1. WPtTe4 [P-6m2], under 4 GPa pressure: r²SCAN calculated bandgap 0.00 eV
2. HfTaV4 [R-3m]: GGA-PBE calculated bandgap 0.00 eV
3. CuCo2I6, sheet: GGA-PBE calculated bandgap 0.00 eV
4. Pb4Se3Te [C2/m], +1.5% biaxial strain in the (100) plane: PBEsol0 calculated bandgap 1.13 eV